Zn/O co-substituted wurtzite Al₀.₇₅Sc₀.₂₅N (8.33% of cation sites Zn, 8.33% of anion sites O) (stress-free, one quasi-random Al32Sc12Zn4N44O4 cell, single domain) was studied in DFT (LDA) (remark: not checked against measurements), where its second-order elastic constant C11 equals 310 GPa, its second-order elastic constant C12 equals 152 GPa, its second-order elastic constant C13 equals 133 GPa, its second-order elastic constant C33 equals 217 GPa and its second-order elastic constant C44 equals 95 GPa. Within scalar-relativistic CCSD(T), the isolated neutral H–F diatomic system (lowest electronic state found, relative to the separate atoms) (remark: not checked against measurements) is found to have an interaction potential at an internuclear distance of 0.6 Å of 1.587 eV, an interaction potential at an internuclear distance of 0.7 Å of -3.422 eV and an interaction potential at an internuclear distance of 0.8 Å of -5.453 eV. Within PBEsol ΔSCF on HSE06 geometries, the mean line of the regular Ga atoms inside the GaAs in a stack of Al₂O₃ on the As-terminated (001) face of GaAs (remark: one small model of the interface) is found to have a Ga 2p XPS chemical shift relative to the free GaCl₃ molecule (solid referred to the valence band edge of GaAs, molecule to the vacuum level) of -9.17 eV. Within rev-vdW-DF2 on r2SCAN+rVV10 geometries, the reaction In-O + H2O → In-OH + H-O of one molecule with one In-O bond in amorphous-phase In₂O₃ (lowest found in a search over such bonds) (remark: barely checked against measurements; a learned potential made the glass; probably about 0.2 eV too low, to judge by coupled cluster on molecules; the search is unsure in glasses with a metal; the molecule may have easier ways to react; the attacked bond doesn't fully break) is found to have an E_TS (vs. free gas + empty glass) of 0.40 eV. The initial uptake of bis(cyclopentadienyl)cobalt after the inhibitor butanethiol (100 Pa; a full layer wherever it stays) on clean Cu(111) vs. amorphous SiO₂ with 4.1 OH/nm² (precursor at 10 Pa) was studied in transition-state theory on r2SCAN+rVV10 (no better than guessing on published processes) (remark: this method missed its lab check on sticking probabilities; first steps on ideal surfaces, not a film's selectivity; one patch of a glass that a learned potential made; the slab has a lower form; this approach missed its lab check on selectivity; uptake on Cu(111) is rough), where its log10[uptake rate on Cu(111) / uptake rate on SiO₂] at 150 °C equals -35.4 and its log10[uptake rate on Cu(111) / uptake rate on SiO₂] at 250 °C equals -28.8. interstitial H near the Al₂O₃/GaN(0001) interface (0.6 Å into the amorphous Al2O3 from interface 1, the Ga face, (0001), of GaN against Al2O3, bonded to 1 O at charge +1, bonded to 1 Al at charge -1) was studied in DFT-r2SCAN (remark: one site in one model; shallow levels aren't counted; its depth differs with its charge), where its lowest-energy charge state over the entire GaN bandgap equals 1 e. charge-compensated Al-doped tetragonal Hf₀.₇₅Zr₀.₂₅O₂ (P42/nmc) with Al on 12.5% of cation sites and vacancies on 3.12% of O sites (stress-free, one quasi-random Hf21Zr7Al4O62 cell) was studied in r2SCAN+rVV10 (remark: the tetragonal cell is distorted, and is tetragonal only on average), where its mean Born dynamical charge of Al equals 3.20 e, its mean Born dynamical charge of Hf equals 5.13 e, its mean Born dynamical charge of Zr equals 5.23 e and its mean Born dynamical charge of O equals -2.53 e. The W-F pair (W on Cu's site and F on Cu's site) in Cu (Fm-3m) (108-site supercell) was studied in RPBE on rescaled r2SCAN geometries (remark: the same calculation in r2SCAN missed its lab check on indium's pairs in Cu and Ag), where its binding energy of the lowest-energy configuration found (positive = attractive) equals 0.175 eV. substitutional Al at the Ir site 0.8 Å below the Si-terminated IrSi(011) surface (axes b < a < c) was studied in RPBE on rescaled rev-vdW-DF2 geometries (remark: the same calculation in rev-vdW-DF2 missed its lab check on pure metals), where its ΔE_sub (Al from Al(s), Ir to Ir(s)) equals 0.22 eV. Within LAK on r2SCAN geometries, an O atom (bonded to 1 Ga and 3 Zn at 1.86 to 2.46 Å) in amorphous In-Ga-Zn oxide (In:Ga:Zn = 1:3:6) (defect-free, quenched sample 4) (remark: such values missed their lab check; a learned potential made the glass) is found to have a nuclear quadrupole coupling constant C_Q of ¹⁷O of -2.83 MHz. Within DFT-HSE06, cobalt atom replacing tellurium in a free-standing 2H-MoTe₂ monolayer (remark: such sites, shapes and spins missed their lab check) is found to have a M_tot (spin only, q = +1) of 2 μB, a d_min(Co–Mo) in charge state +1 of 2.63 Å, a Bader partial charge on the Co atom, cell charge +1 of 0.16 e, a d_min(Co–Mo) in charge state 0 of 2.55 Å, a Bader partial charge on the Co atom, cell charge 0 of 0.17 e and a M_tot (spin only, q = -1) of 4 μB. Within r2SCAN+rVV10, the reaction HCOOH → CH2O2(CH3)* (in which the surface's Si-C bond parts, with what it took from the surface in brackets) on methyl-terminated amorphous SiO₂ with residual OH (2.8 Si-CH₃ and 1.4 OH per nm²), a model of SiOCH (1.45 nm² cell) (remark: this method missed its lab check on barriers; one patch of a glass that a learned potential made; the slab may have a lower form) is found to have an activation barrier from the adsorbed state of 3.10 eV and an apparent activation energy relative to the separated reactants of 2.32 eV. Within PBE0-D3(BJ)//ωB97X-D3(BJ), electron-impact cracking of CH₃CF=CH₂ gas to F⁺ + CH₃CCH₂ + 2e⁻ (parent molecule: 2-fluoropropene) is found to have a thermochemical threshold at 0 K of 22.65 eV. Within r2SCAN+rVV10 on rescaled r2SCAN geometries, the bound H–vacancy pair, with the vacancy on the Mo site, in molybdenum monophosphide (#187) (H next to 2 Mo, including the vacancy's formation, H taken from H2 gas, removed Mo referred to the pure element) (remark: not checked against measurements) is found to have a solution energy without ZPE correction of 2.38 eV and a solution energy including r2SCAN zero-point energy of 2.43 eV. Within transition-state theory on ωB97M-V//r2SCAN+rVV10, the reaction N-H* + Hf(MeCp)2Me(OMe) → N-Hf(MeCp)2(OMe)* + CH4 (Hf(MeCp)2Me(OMe) = methoxo(methyl)bis(methylcyclopentadienyl)hafnium) at a full inhibitor layer of acetic acid (bound by AcOH + NH2* → C2H3O2* + NH3; 4.3 per nm²) on amorphous Si3N4 with 4.3 NH2 and 4.3 NH per nm² (1.16 nm² cell, gas at 10 Pa) (remark: not checked against measurements; a spectator ligand has slipped on or left its metal; its edge-sharing tetrahedra may be unusually reactive; one patch of a glass that a learned potential made; the slab has a lower form; with estimated vibrations) is found to have a log10 of net reaction events per site per second at 150 °C, disregarding competing reactions of -25.9, a log10 of net reaction events per site per second at 250 °C, disregarding competing reactions of -21.9 and a log10 of net reaction events per site per second at 350 °C, disregarding competing reactions of -19.1. the gas-phase reaction Al(CH3)3 + HOSiH2OSiH2OH → Al(OSiH2OSiH2OH)(CH3)2 + CH4 (second reactant: a molecular model of a pair of neighbouring silanols; surface modeled: silica) was studied in ωB97X-D3(BJ), where its Al–C bond distance (reacting bond, first reactant) equals 1.96 Å, its Mayer bond order (MBO) of the reactive Al–C bond in the first reactant equals 1.05, its Hirshfeld charge q_Al in reactant 1 equals 0.59 e, its H–O bond length (reacting bond, second reactant) equals 0.97 Å and its Mayer bond order in reactant 2 of the H–O bond involved in the reaction equals 0.93. Within HSE06-D3//r2SCAN+rVV10, TiCl₄ on the pristine TiO₂-terminated (001) surface of tetragonal SrTiO₃ (coverage 0.83 per nm², reacted: split into Ti (on O and Sr) and 4 × Cl (on Ti), 4 Ti-Cl bonds opened) (remark: not checked against measurements; the real surface's reconstruction is left out; other products may be lower) is found to have an energy of reactive adsorption from the gas phase, negative for exothermic adsorption of -4.94 eV. The etch reaction Mo(s) + 3 CO(g) → Mo(CO)3(g) of bulk-phase Mo (Im-3m) was studied in r2SCAN+rVV10, where its total reaction energy per atom removed equals 0.22 eV. Within RPBE, an interstitial C atom (Cᵢ) in cobalt metal (#225) (ferromagnetic, most stable site, C next to 6 Co) is found to have a lowest of the three local vibrational mode energies of C (host atoms fixed) of 74 meV, a C vibrational energy ħω (middle of three modes, frozen host lattice) of 74 meV and a ħω_max of the three C modes (fixed host) of 74 meV. An ordered monolayer of the amine C10H6F17N (R-NH2 → RNH2*, R = 1H,1H,2H,2H-perfluorodecyl) on bare α-Al2O3(0001) (2.04 molecules per nm², 2 per cell) was studied in r2SCAN+rVV10 on rev-vdW-DF2 geometries (remark: not checked against measurements), where its reaction energy per molecule relative to the uncoated surface and gas-phase molecules (negative = favorable) equals -2.87 eV. Within B3LYP-D4/C-PCM with no outer waters, aqueous [NbOF2(OH)2(H2O)]⁻ (distorted octahedral, singlet) is found to have a shortest bond distance d(Nb–F) of 1.987 Å, a d_max(Nb–F) of 1.997 Å, a r(Nb-oxo) of 1.743 Å, a shortest Nb–O(hydroxide) distance of 1.972 Å, a largest Nb–O(hydroxido) bond distance of 1.989 Å and a Nb–OH₂ distance of 2.494 Å. polar orthorhombic (Pca21) Hf0.25Zr0.75O2 (stress-free, one quasi-random Zr24Hf8O64 cell, uniform polarization reversal with oxygen crossing the cation planes, through Pbcm) was studied in r2SCAN+rVV10 (remark: this method missed its lab check; real films switch at far lower fields), where its intrinsic coercive field for forward switching, from the steepest slope of the energy path equals 14.6 MV/cm and its backward intrinsic coercive field (maximum-slope estimate from the switching path) equals 14.6 MV/cm. Within ωB97X-D3(BJ), gaseous Rh(PF3)2 (name: bis(trifluorophosphine)rhodium) is found to have a Rh–P distance (center to ligand) of 2.144 Å and a ∠P–Rh–P of 98 deg. CH₃CH(CH₂)CH₃* dissociation to CH₃C(CH₂)CH₃* + H* on the (110) face of the γ phase of TiAl, Al-terminated was studied in harmonic transition-state theory on optB88-vdW//rev-vdW-DF2 (remark: the same calculation in rev-vdW-DF2 missed its lab check on barriers), where its log10(k_1/s⁻¹), forward step, T = 200 °C equals 4.1, its log10(k_1/s⁻¹), forward step, T = 300 °C equals 5.6, its log10(k_1/s⁻¹), forward step, T = 400 °C equals 6.7 and its 300 °C reverse rate constant per site at unit coverages, log10(k/s⁻¹) equals 2.9.